Simulation summary

Compound	Symmetry	System	Method	Remark	Result
Pb₃CdSn₂Se₆	P1	Bi substitutional on Pb (site 1 of 3), 1 in every 6 substituted	r²SCAN	-	unit-cell parameter a 4.258 Å; lattice parameter b 7.477 Å; lattice parameter c 11.34 Å; average bond length at the dopant site (6 nearest neighbors) 3.021 Å; change in average atomic volume -0.418 %
GaB₅P₆	P1	Hg substitutional on B (site 3 of 5), 1 in every 10 substituted	PET-MAD-S 1.6 (machine-learned potential)	-	ΔE_sub 3.49 eV
alpha-V2O5	Pmmn	Br substituting for O (1-fold site), 1 in 20	MS-B86bl	doubtful: it includes the strain energy of another functional's geometry	ΔE_sub 1.55 eV
hexagonal tantalum disilicide	-	Au substitutional on Ta, with 16.7% gold	vdW-DF3-opt2	-	electronic DOS in a window of about ±0.4 eV centered on the Fermi energy 0.303 states/eV per atom
Sr₂Sb₂O₂S₃	C2/m	-	PBEsol	-	ΔH_f -1.59 eV/atom
HfN	P63/mmc	(10-10) surface, 8.1 Å film	PET-MAD-S 1.6 (machine-learned potential)	-	surface energy per unit area 2.46 J/m^2
Ca₂HgSn	Fm3̄m	(110) facet, t_film = 8.0 Å	rev-vdW-DF2	doubtful: it includes the strain energy of another functional's geometry	surface energy per unit area 0.74 J/m^2
Sc₃Au₂CuZn₃	P6̄2m	(101̄0) facet, t_film = 18.2 Å	r²SCAN	-	average nearest-neighbor distance 2.632 Å; vertical distance between the film's topmost and bottommost nuclei 16.61 Å; min. internuclear distance 2.484 Å
RhCo₂Ni₃Al₆	Amm2	-	HSE06	-	electronic DOS in a window of about ±0.4 eV centered on the Fermi energy 0.301 states/eV per atom
Ga₄Al₂N₅P	Cm	neutral vacant Ga site (site 3 of 4), simulation box of 36 atoms	LDA	doubtful	theoretical largest spacing between adjacent energy levels near the Fermi level 0.620 eV
L12 TiIr₃	Pm3̄m	-	LDA	-	electronic DOS in a window of about ±0.4 eV centered on the Fermi energy 0.746 states/eV per atom
NiAg₂Al₃	P6̄m2	neutral vacant Al site (3-fold site), 24-site supercell, all Δμ = 0 relative to the elemental phases	rSCAN	doubtful: it includes the strain energy of another functional's geometry	E_form 1.60 eV
Sr₂Au₃Al	Pmm2	-	HSE12s	-	average volume per atom 25.9 Å^3/atom
FeCl4	Cmmm	-	HSE06	-	theoretical largest spacing between adjacent energy levels near the Fermi level 0.835 eV; theoretical electronic gap between occupied and empty levels 0.000 eV; maximum local spin moment 3.610 μB
Zr₂IrZn	P2₁/m	(010) facet, t_film = 8.6 Å	optB88-vdW	-	electronic DOS in a window of about ±0.2 eV centered on the Fermi energy 0.686 states/eV per atom
Hf3Zr2S4Se6	-	Bi substituting for Hf (next to 6 Se) in a sheet, 1 in 6	PBEsol	doubtful	net spin magnetic moment per cell 0.237 μB; maximum local spin moment 0.030 μB
MoNi₇	P6̄m2	neutral vacant Ni site (site 3 of 3), simulation box of 24 atoms	r2SCAN+rVV10	-	electronic DOS in a window of about ±0.4 eV centered on the Fermi energy 1.373 states/eV per atom
LaZrSbO₆	P312	(112̄0) facet, t_film = 10.8 Å	HSE06	-	theoretical E_g 4.55 eV
CaAuAl	P31m	neutral Au-on-Ca antisite defect, simulation box of 27 atoms	HSE06	-	electronic DOS in a window of about ±0.4 eV centered on the Fermi energy 0.381 states/eV per atom
GdCd2	P6/mmm	(11-20) surface, 4.9 Å film	PBEsol	-	electronic DOS in a window of about ±0.2 eV centered on the Fermi energy 1.550 states/eV per atom; spin polarisation in the vicinity of the Fermi level -12.59 %; maximum local spin moment 7.232 μB
LiSc₂RuO₆	P2₁/c	neutral vacant O site (site 2 of 3), simulation box of 40 atoms	PBEsol	not the ground state	net spin magnetic moment per cell 10 μB; maximum local spin moment 1.428 μB
TaPd2Cu	P4/mmm	(110) surface, 10.0 Å film	r²SCAN	-	average nearest-neighbor distance 2.636 Å; vertical distance between the film's topmost and bottommost nuclei 8.056 Å; min. internuclear distance 2.580 Å
CaYPt₂	Fm3̄m	-	HSE06	-	theoretical E_g 0.00 eV
SbSe	C2/m	sheet, 2 layers	LDA	-	E_vac − E_F 4.86 eV
SrNiAl2	Cmcm	-	MS-B86bl	-	electronic DOS in a window of about ±0.4 eV centered on the Fermi energy 0.497 states/eV per atom
Nb5WC3	P3m1	neutral Nb-on-W antisite, 36-atom cell	HSE06	-	electronic DOS in a window of about ±0.4 eV centered on the Fermi energy 0.295 states/eV per atom
tetratantalum hafnium pentacarbide	I4/m	(110) facet, t_film = 10.0 Å	HSE06	-	electronic DOS in a window of about ±0.2 eV centered on the Fermi energy 0.277 states/eV per atom
InNbO4	P2/c	Ga substituting for Nb, 1 in 4	HSE06	-	theoretical largest spacing between adjacent energy levels near the Fermi level 2.579 eV; theoretical electronic gap between occupied and empty levels 2.075 eV; net spin magnetic moment per cell 2 μB; maximum local spin moment 0.841 μB
Ta2W2S7Se	Cm	sheet, 2 layers	LDA	doubtful	CBM depth below vacuum 5.94 eV
ScCu₂Si₂	I4/mmm	-	PBEsol	-	electronic DOS in a window of about ±0.4 eV centered on the Fermi energy 0.249 states/eV per atom
monoclinic CaGe₂O₅	-	K substitutional on Ca, 1 in every 4 substituted	LC-ωPBE	-	theoretical largest spacing between adjacent energy levels near the Fermi level 8.143 eV; theoretical electronic gap between occupied and empty levels 8.143 eV; net spin magnetic moment per cell 1 μB; maximum local spin moment 0.829 μB
ZrSHBr	R3m	sheet, 1 layer thick	HSE06+D3(BJ)	doubtful	ionization energy 7.30 eV